Computed values

| Crystal | Space group | System | Functional | Remark | Result |
|---|---|---|---|---|---|
| ScPS | Cmcm, No. 63 | - | r2SCAN | - | density 3.18 g/cm³; energy above competing phases 132 meV/atom; cohesive energy 4.92 eV/atom; states at Fermi level 0.17 per eV per atom |
| Na- and Ge-doped SnS (N_Na = 10^19.42 cm⁻³, N_Ge = 10^20.7 cm⁻³, T_growth = 200 °C, anion share = 1) | - | - | HSE (33% exact exchange) defect energies in mass action | in holes, at the solubility limit | log10 of the doping limit per cm³ 17.53 |
| silver plumbite (Ag2PbO2) | C2/c, No. 15 | - | r2SCAN | - | energy of formation -0.63 eV/atom |
| LaIr2Si2 | P4/nmm | (001) surface | learned potential, on a structure that it relaxed and DFT didn't | - | adsorption energy of C by a learned potential, which relaxed the structure 2.42 eV; adsorption energy of CH3 by a learned potential, which relaxed the structure -0.28 eV; adsorption energy of C less that of CH3 by a learned potential, which relaxed the structure 2.69 eV |
| CoNaS2 | P-3m1, No. 164 | - | PBE | - | volume 16.4 Å³/atom |
| zirconium tritelluride (ZrTe3) | P21/m, No. 11 | - | r2SCAN+rVV10 | - | exfoliation energy 23.5 meV/Å² |
| Pd2Y2Ca | C2/m, No. 12 | - | r2SCAN | - | net moment 0.03 μB/atom |
| InMg2AgTe4 | Pmn21, No. 31 | - | HSE06 | - | calculated band gap 2.02 eV |
| Th3Si2(1 0 0) surface | P4/mbm, No. 127 | - | PBE | - | surface energy 1.46 J/m2 |
| iron mononitride (FeN) | F-43m, No. 216 | - | r2SCAN | - | density 5.30 g/cm³; energy above competing phases -106 meV/atom; cohesive energy 4.88 eV/atom |
| Si: silicon with 1 B added and 3 Si removed, in charge state −1, structure 0568e3 | - | - | Our DFT code (PBEsol) | - | energy from the start -0.85 eV |
| GdHTe | P-6m2, No. 187 | - | r2SCAN | - | density 7.86 g/cm³; energy above competing phases -112 meV/atom; cohesive energy 4.21 eV/atom |
| germanium alloyed with 10% silicon and grown at 900 °C with 10^20.47 gallium atoms per cubic centimeter | - | - | VASP (PBEsol with hybrid band edges) | - | log10 of the holes per cm³ 20.47; acceptor level 0.0117 eV |
| Pb5Sr2O12 | C2/m, No. 12 | - | r2SCAN+rVV10 | - | energy of formation -1.45 eV/atom |
| GeO2 doped to 10^15 cm⁻³ with gallium, grown at 1300 °C in 10^0 bar of hydrogen with the anion chemical potential a fraction 1 of the way from the anion-poor to the anion-rich limit, and subsequently annealed at 1000 °C | - | - | Our DFT code (r2SCAN) | hydrogen from H2 or its compound with the anion, whichever gives it the lower chemical potential | Fermi level at 300 K 0.275 eV; acceptor level 0.112 eV; log10 of the solubility per cm³ 20.78; supersaturation -2.80 eV |
| Ge, doped with 10^19.5 cm⁻³ Ga, grown at 600 °C | - | - | VASP (PBEsol with hybrid band edges) | - | log10 of the holes per cm³ 19.50; acceptor level 0.00817 eV; supersaturation -0.428 eV |
| 3-fold coordinated VO with a neighboring Sn atom in HfO2 for Δμ(O) = −2 eV | - | - | HSE06 | - | depth of the first electron 2.30 eV; relaxation energy of the first electron 1.68 eV; optical depth of the first electron 3.98 eV; binding energy 0.417 eV |
| indium orthoarsenate (InAsO4) | P2/c, No. 13 | (0 1 0) slab | r2SCAN+rVV10 | - | semilocal ionisation energy 8.87 eV; semilocal electron affinity 6.84 eV |
| Cu2Ni5 | Immm, No. 71 | - | r2SCAN | - | energy of formation 0.05 eV/atom |
| 5 µm of 2H-AlGaN2, doped to 1.8e16 cm⁻³ | - | - | PBEsol | - | energy above the binaries 7.9 meV per atom |
| crystal of MoS2 grown at anion share 1 and a temperature of 800 °C, with nitrogen doping of 10^19.3 per cm³ | - | - | VASP (PBEsol) | - | log10 of the holes per cm³ 17.25; log10 of the solubility per cm³ 14.94; supersaturation 0.991 eV |
| Au3La2SrSi3 | P-6m2, No. 187 | - | PBE | - | energy of formation -0.80 eV/atom |
| NdPaN2Se | Pnnm | - | HSE06 | 4f levels left out | calculated least direct gap 2.18 eV |
| NiCaSiH(1 0 1) surface | Pnma, No. 62 | no spin | r2SCAN+rVV10 | - | work function 3.24 eV |